Computed values

When the neutral V_{Ir} defect in Rb4IrO4 [C2/m] (cell size N_atoms = 36) is calculated with DFT-HSE06 (remark: doubtful), the computed widest gap near the Fermi level is 0.658 eV.

We ran DFT-r2SCAN on the neutral V_{Zr} defect in YZrAs [I4/mmm] (cell size N_atoms = 30) and found that its density of states within about 0.4 eV of the Fermi level is 0.794 states/eV per atom.

We ran DFT-PBEsol on WPt3CuAg [I4/mmm] and found that its volume is 15 Å³ per atom.

When the Cd_{Au} defect (6-fold site) in YPdAu4 [R3m] (x_Cd = 6.25%) is calculated with DFT-r2SCAN, the lattice constant a is 5.479 Å, the lattice constant c is 13.26 Å, the mean distance from the doped site to its 6 nearest neighbours is 2.717 Å and the change in volume per atom is 0.557 %.

When the (100) face of PuSbTe [P4/nmm] (t_film = 4.3 Å) is calculated with DFT-r2SCAN, the net moment is 1.7 μB per atom.

We ran DFT-r2SCAN on the (001) face of CoTi2S4 [C2/m] (t_film = 15.3 Å) and found that its density of states within about 0.2 eV of the Fermi level is 0.574 states/eV per atom.

When Sr2CoTcO6 [I4/m] is calculated with DFT-PBEsol (remark: not the ground state), the volume is 12 Å³ per atom.

We ran DFT-PBEsol on the (010) face of GaAl2PSb2 [Cm] (t_film = 8.4 Å) and found that its surface energy is 0.6 J/m².

Measurements on GaAs (F-43m) find a surface energy of 0.76 J/m² ((110) face, fracture surface energy). We ran DFT-r2SCAN on the (001) face of SC16 GaAs [Pa-3] (t_film = 6.9 Å) and found that its surface energy is 0.3 J/m².

When In2Ga6AsPSb6 [Imm2] is calculated with DFT-HSE06, the mean distance from As to its 4 nearest neighbours is 2.571 Å.

We ran PBEsol+DMFT on the (101) face of Fe5CoNi4 [P4/m] (t_film = 8.9 Å) and found that its computed band gap is 0.0 eV.

When the (100) face of MnNi2Zn [I4/mmm] (t_film = 5.6 Å) is calculated with WC, the density of states within about 0.2 eV of the Fermi level is 0.560 states/eV per atom, the spin polarisation near the Fermi level is -21.05 % and the largest spin moment on one atom is 4.064 μB.

When the neutral Zn_{Bi} defect (site 1 of 2) in ZnBi2MnO6 [R3] (cell size N_atoms = 30) is calculated with DFT-PBEsol, the computed gap between filled and empty levels is 0.000 eV.

When the (11-20) surface of Co2BiO6 [P-31m] (7.3 Å film) is calculated with DFT-r2SCAN, the work function is 6.7 eV.

When the neutral Y_{La} defect in LaYCo2 [Amm2] (28-atom supercell, referenced to the pure elements) is calculated with MACE-MPA-0 (machine-learned potential), the defect formation energy is -0.3 eV.

When the Zn_{Ga} defect (5-fold site) in La2Cu4Ga3Sn [C222] (1 in every 9 substituted) is calculated with N12, the density of states within about 0.4 eV of the Fermi level is 0.577 states/eV per atom.